Calculated properties

We ran r²SCAN on orthorhombic RuCaO<sub>4</sub> (Pbcn) and found that its heat of formation is -1.8 eV/atom. When triclinic Tl<sub>3</sub>LiO<sub>2</sub> (P-1) is calculated with r²SCAN, the heat of formation is -0.9 eV/atom. When monoclinic AuYTe<sub>2</sub> (Cm) is calculated with r²SCAN, the heat of formation is -1.1 eV/atom. When tetragonal Ga<sub>2</sub>CuAsSe<sub>2</sub> (I-4m2) is calculated with r²SCAN, the heat of formation is -0.5 eV/atom. We ran r²SCAN on monoclinic GaPt<sub>6</sub>Pr<sub>2</sub> (C2/m) and found that its heat of formation is -1.0 eV/atom. When Cu2HgSnTe2Se2 (C2) is calculated with HSE06+D3, the heat of formation is -0.3 eV/atom. When orthorhombic NdAsTe (Pnma) is calculated with r2SCANh, the heat of formation is -1.5 eV/atom. When HfSe2S (P21/m) is calculated with r2SCAN+D4, the heat of formation is -1.3 eV/atom. When tetragonal La<sub>5</sub>Ge<sub>3</sub>N (I4/mcm) is calculated with r2SCAN+rVV10, the heat of formation is -1.1 eV/atom. When rhombohedral yttrium hydride oxide (R-3m) is calculated with vdW-DF3-opt2, the heat of formation is -2.4 eV/atom. When Sr11Sb10 (Immm) is calculated with r2SCAN+rVV10, the heat of formation is -1.2 eV/atom. When triclinic Sc<sub>6</sub>BiLa<sub>17</sub>O<sub>36</sub> (P1) is calculated with HSE06, the heat of formation is -3.5 eV/atom. When tetragonal Al<sub>3</sub>Rh<sub>4</sub>Li (I4/mmm) is calculated with r²SCAN, the heat of formation is -1.0 eV/atom. We ran r²SCAN on cubic Ca<sub>3</sub>NCl<sub>3</sub> (I4<sub>1</sub>32) and found that its heat of formation is -2.2 eV/atom. We ran r²SCAN on tetragonal Ni<sub>8</sub>Fe<sub>3</sub> (P4/mmm) and found that its heat of formation is -0.1 eV/atom. We ran r2SCAN+rVV10 on tetragonal ordered In<sub>0.5</sub>Ga<sub>0.5</sub>As (I-42d) and found that its heat of formation is -0.4 eV/atom. We ran r²SCAN on tetragonal Sc<sub>5</sub>Te<sub>4</sub> (I4/m) (treated as non-magnetic) and found that its heat of formation is -1.1 eV/atom. When trigonal Al<sub>16</sub>In<sub>8</sub>N<sub>23</sub> (P3m1) (treated as non-magnetic) is calculated with r²SCAN, the heat of formation is -1.0 eV/atom. When tetragonal Cu<sub>2</sub>MgEr<sub>2</sub> (P4/mbm) is calculated with r²SCAN, the heat of formation is -0.3 eV/atom. We ran r2SCAN+rVV10 on tetragonal SnCdCu<sub>2</sub>Te<sub>4</sub> (I-42m) and found that its heat of formation is -0.2 eV/atom. We ran r2SCAN+rVV10 on tetragonal CuSr<sub>2</sub>N<sub>2</sub> (I4/mmm) and found that its heat of formation is -0.6 eV/atom. When dolomite-type SrSn(BO3)2 (R-3) is calculated with r²SCAN, the heat of formation is -2.6 eV/atom. When monoclinic silver diphosphide (P2<sub>1</sub>/c) is calculated with r²SCAN, the heat of formation is -0.1 eV/atom. When it is measured, the formation enthalpy is -44.8 kJ/mol (298 K, relative to white phosphorus). When hexagonal Al<sub>3</sub>TcZr<sub>2</sub> (P6<sub>3</sub>/mmc) is calculated with r²SCAN, the heat of formation is -0.6 eV/atom.